NiRh<sub>2</sub>Sb in I4/mmm, #139 by DFT-r2SCAN => D<sub>calc</sub> 11.1 g cm⁻³
Al<sub>4</sub>Ta in I4/m, #87 by DFT-r2SCAN (remark: elastically unstable) => D<sub>calc</sub> 6.00 g cm⁻³
C14H10HgN6S2 in C2/c by r2SCAN+rVV10 => D<sub>calc</sub> 2.17 g cm⁻³
BaF<sub>9</sub>Pd<sub>3</sub> in C222<sub>1</sub>, #20 by DFT-r2SCAN => D<sub>calc</sub> 5.04 g cm⁻³
Ga<sub>5</sub>In<sub>6</sub> in C2/m, #12 by DFT-r2SCAN => D<sub>calc</sub> 6.75 g cm⁻³
MgIn19 in P4/mmm by DFT-r2SCAN => D<sub>calc</sub> 7.07 g cm⁻³
Gd2Al in Pnma by DFT-r2SCAN => D<sub>calc</sub> 6.99 g cm⁻³; vs experiment: density = 7.116 g/cm³ (X-ray density)
γ-lithium iodate by DFT-r2SCAN => D<sub>calc</sub> 4.24 g cm⁻³; vs experiment: LiIO3 (P63): density = 4.502 g/cm³ (305 K)
As<sub>3</sub>Se<sub>4</sub> in R-3m, #166 by r2SCAN+rVV10 => D<sub>calc</sub> 5.65 g cm⁻³
GeInTi<sub>6</sub> in Amm2, #38 by DFT-r2SCAN => D<sub>calc</sub> 5.75 g cm⁻³
Bi2ZnO4 in C2/m by r2SCAN+rVV10 (remark: elastically unstable) => D<sub>calc</sub> 8.77 g cm⁻³
tetragonal potassium hexafluoroantimonate in P4<sub>2</sub>/mcm, #132 by DFT-r2SCAN => D<sub>calc</sub> 3.44 g cm⁻³; vs experiment: KSbF6 (cubic, Ia-3): density = 3.457 g/cm³
K<sub>2</sub>PtI<sub>6</sub> (potassium hexaiodoplatinate) in P4/mnc, #128 by r2SCAN+rVV10 => D<sub>calc</sub> 5.16 g cm⁻³; vs experiment: K2PtI6 (Fm-3m): density = 5.18 g/cm³
Sr2Cu3ZnSb4 in P-4m2 by DFT-r2SCAN => D<sub>calc</sub> 6.62 g cm⁻³
low-temperature Co<sub>3</sub>Sn<sub>2</sub> by DFT-r2SCAN => D<sub>calc</sub> 9.00 g cm⁻³
BMg<sub>2</sub>Pt<sub>4</sub> in Cmmm, #65 by DFT-r2SCAN (remark: elastically unstable) => D<sub>calc</sub> 13.4 g cm⁻³
Ba2InTeS5 in Cmc21 by r2SCAN+rVV10 => D<sub>calc</sub> 4.60 g cm⁻³
Zr4CuC2S in P-6m2 by DFT-r2SCAN => D<sub>calc</sub> 6.36 g cm⁻³
GeIn<sub>3</sub>La<sub>2</sub>Pt<sub>4</sub> in P-4m2, #115 by DFT-r2SCAN => D<sub>calc</sub> 11.1 g cm⁻³
Au<sub>6</sub>MgSb in P4/mmm, #123 by DFT-r2SCAN (remark: elastically unstable) => D<sub>calc</sub> 14.9 g cm⁻³
Pt<sub>2</sub>Si<sub>2</sub>Y in I4/mmm, #139 by DFT-r2SCAN (remark: elastically unstable) => D<sub>calc</sub> 10.4 g cm⁻³
C<sub>5</sub>H<sub>14</sub>N<sub>2</sub>O<sub>7</sub>Se<sub>2</sub>V in P2<sub>1</sub>, #4 by r2SCAN+rVV10 => D<sub>calc</sub> 2.40 g cm⁻³
Ag<sub>3</sub>VO<sub>4</sub> (silver orthovanadate) in Pmn2<sub>1</sub>, #31 by DFT-r2SCAN (remark: elastically unstable) => D<sub>calc</sub> 6.08 g cm⁻³
CsZnPO<sub>4</sub> (cesium zinc phosphate) in Pnma, #62 by DFT-r2SCAN => D<sub>calc</sub> 4.12 g cm⁻³
Co2Pt in C2/m by DFT-r2SCAN => D<sub>calc</sub> 13.7 g cm⁻³
Cl<sub>6</sub>OSZr in P2<sub>1</sub>/c, #14 by r2SCAN+rVV10 (remark: elastically unstable) => D<sub>calc</sub> 2.34 g cm⁻³
AgAs<sub>2</sub>CuSe<sub>4</sub> in Fmm2, #42 by r2SCAN+rVV10 => D<sub>calc</sub> 6.42 g cm⁻³
BaCuS<sub>3</sub>V in Cmcm, #63 by DFT-r2SCAN => D<sub>calc</sub> 4.77 g cm⁻³
Ga<sub>2</sub>La<sub>5</sub> in Ibam, #72 by DFT-r2SCAN => D<sub>calc</sub> 6.51 g cm⁻³
Al<sub>2</sub>Ca<sub>6</sub>O in C2/m, #12 by DFT-r2SCAN => D<sub>calc</sub> 2.14 g cm⁻³
In<sub>2</sub>Sn<sub>2</sub>Y in Cmcm, #63 by DFT-r2SCAN => D<sub>calc</sub> 7.10 g cm⁻³
CoTe<sub>2</sub>V in P2<sub>1</sub>/c, #14 by r2SCAN+rVV10 => D<sub>calc</sub> 6.68 g cm⁻³